Computed values

Compound, Space group, Theory, Remark, Mean electron effective mass [electron masses]
monoclinic NiPtGeO6, "Cm, #8", mBEEF, -, 1.96
monoclinic ScGe2SbSe2S3, "Cm, #8", optPBE-vdW, -, 0.43
monoclinic Mg2VO3, "C2/m, #12", DFT-HSE06, -, 0.38
rhombohedral Rb3Sc2AlSb3H3, "R3, #146", GAM, doubtful, 1.30